Computed values

According to r2SCAN+rVV10, cesium thallium magnesium bromide (CsTlMgBr6) (space group P312) has an average volume per atom of 37.9 Å3/atom.
At the r²SCAN level, lithium erbium bismuth sulfide (Li3Er2BiS6) (space group C2/m) shows a nearest-neighbour bond length d(Li–S) of 2.68 angstrom, a nearest-neighbour bond length d(Er–S) of 2.71 angstrom and a nearest-neighbour bond length d(Bi–S) of 2.79 angstrom.
According to r²SCAN, ScTiPt6 (space group P4/mmm) has an electric field gradient (EFG) V_zz at scandium nuclei of 0.36 ×10²¹ V/m², an EFG asymmetry (Sc) of 0.00, a magnitude of the Sc quadrupole coupling constant of 1.90 MHz, a frequency of the uppermost Sc NQR line of 0.407 MHz, an electric field gradient (EFG) V_zz at titanium nuclei of -0.38 ×10²¹ V/m² and an EFG asymmetry (Ti) of 0.00.
According to HSE, cesium titanium iodide (CsTiI3) (space group C2/c) has a largest sphere-integrated Ti moment magnitude of 1.64 Bohr magnetons.
At the r2SCAN+rVV10 level, C2H3CuN4 (space group P21/c) shows an intralayer electron effective mass of 2.3 m_e, a DOS effective mass m_d* of the conduction band of 2.7 m_e, an electron effective density of states (Nc) at 300 K of 1.1e+20 per cm³, a splitting between the lowest and second-lowest conduction bands of 0.00 eV, a m_h* of 3.1 m_e and an in-plane m_h* of 2.1 m_e.
According to r²SCAN, NiPSe (space group Pmn2_1) has a mean atoms-in-molecules (AIM) basin volume for P of 16.6 Å^3, a mean atoms-in-molecules (AIM) basin volume for Ni of 10.9 Å^3 and a mean atoms-in-molecules (AIM) basin volume for Se of 20.0 Å^3.
At the r²SCAN level, zirconium platinum germanide (Zr2PtGe) (space group P2_1/m) shows a mean interband ε″ (800–2500 nm) of 30.
According to r2SCAN+rVV10, K2ScNpTe4 (space group P2/m) has a spacing between the uppermost valence band and the next one of like spin of 0.22 eV.
At the r2SCAN+rVV10 level, cesium beryllium vanadium telluride (CsBeVTe3) (space group P2_1/m) shows a magnitude of the Be quadrupole coupling constant of 0.218 MHz, a frequency of the uppermost Be NQR line of 0.109 MHz, an electric field gradient (EFG) V_zz at vanadium nuclei of 3.88 ×10²¹ V/m², an EFG asymmetry (V) of 0.32, a magnitude of the V quadrupole coupling constant of 4.88 MHz and a frequency of the uppermost V NQR line of 1.04 MHz.
According to r²SCAN, La2Pd3AgAs4 (space group P-4m2) has an electric field gradient (EFG) V_zz at lanthanum nuclei of 1.00 ×10²¹ V/m², an EFG asymmetry (La) of 0.16, a magnitude of the La quadrupole coupling constant of 4.97 MHz, a frequency of the uppermost La NQR line of 1.06 MHz, an electric field gradient (EFG) V_zz at silver nuclei of 0.85 ×10²¹ V/m² and an EFG asymmetry (Ag) of 0.00.
According to r²SCAN, lanthanum yttrium carbide (LaYC4) (space group C2/m) has a Drude plasma energy ħΩ_p of 5.72 eV, a Fermi-surface rms average of v_F of 8.13 ×10⁵ m/s, an electrical resistivity times electron MFP of 12.9 ×10⁻¹⁶ Ω m², an ω_p,min of 5.14 eV, a ħω_p (max) of 6.59 eV and an electrical resistivity times electron mean free path (ρ·λ) for transport along the best axis of 10.1 ×10⁻¹⁶ Ω m².
At the r²SCAN level, the Zr-Mo compound Zr5Mo (space group P4/mmm) shows a nearest-neighbour bond length d(Zr–Mo) of 2.85 angstrom and a Zr–Zr nearest-neighbor distance of 3.17 angstrom.
According to r²SCAN, silver zirconium sulfide (AgZr2S4) (space group Fd-3m) has a ΔE_f of -1.49 eV per atom.
At the r²SCAN level, the Cu-Ag-Zn compound CuAg5Zn2 (space group Amm2) shows a volume-normalized absorption cross section of a small nanosphere in water (400–700 nm) of 25 μm²/μm³ and a volume-normalized absorption cross section of a small nanosphere in water (700–1350 nm) of 1.1 μm²/μm³.
At the r²SCAN level, cobalt palladium rhodium sulfide (CoPdRhS4) (space group Imma) shows a density of states at the Fermi level of 0.50 per eV per atom.
At the r2SCAN+rVV10 level, BiSb2Se4 (space group Cmcm) shows a Drude plasma energy ħΩ_p of 3.14 eV, a Fermi-surface rms average of v_F of 4.89 ×10⁵ m/s, an electrical resistivity times electron MFP of 26.3 ×10⁻¹⁶ Ω m², an ω_p,min of 2.68 eV, a ħω_p (max) of 3.64 eV and an electrical resistivity times electron mean free path (ρ·λ) for transport along the best axis of 21.8 ×10⁻¹⁶ Ω m².